When the (013) CoNiSi surface in Pnma (CoNiSi termination above CoNiSi) is calculated with DFT (r2SCAN), the surface energy is 1.98 J/m².